Simulation summary

## tetragonal Cu$_{3}$Au$_{2}$(112) (I4/mmm)
DFT (r2SCAN) results
vacuum work function: 4.73 eV

## monoclinic LaNiGa(100) (P2$_{1}$/c), NM calculation
DFT (r2SCAN) results
vacuum work function: 2.92 eV